Computed values

Calculations on a bilayer of H-WSTe (S-W-Te from the bottom) on H-WSTe (Te-W-S from the bottom) in AbA BcB stacking (sites lettered from the bottom, anions in capitals) with rev-vdW-DF2 with spin-orbit coupling (remark: not checked against measurements) yield a splitting of the top two valence bands at K of 88 meV and a mean electrostatic potential at the upper layer's atoms minus the lower's of -86.5 mV.